Co3 Pd8 [C2/m, no. 12] | SevenNet-l3i5 (machine-learned potential) | shear modulus (Hill average): 62.95 GPa | Young's modulus (Hill average): 168.8 GPa | Poisson's ratio (Hill average): 0.341 | longitudinal speed of sound in a polycrystal: 4.901 km/s | transverse speed of sound in a polycrystal: 2.409 km/s | elastic Debye temperature: 331.7 K
NbAu2Co [P4/mmm], on the lattice of NbIr2Co | PET-OMat-S (machine-learned potential) | shear modulus (Hill average): 49.13 GPa | Young's modulus (Hill average): 140.1 GPa | elastic constant C11: 362.7 GPa | elastic constant C12: 266.9 GPa | elastic constant C13: 308.6 GPa | elastic constant C33: 357.9 GPa